Calculations on monoclinic RePtS4 in P2/m, No. 10 with DFT-LDA yield a ΔEf of -0.55 eV/atom.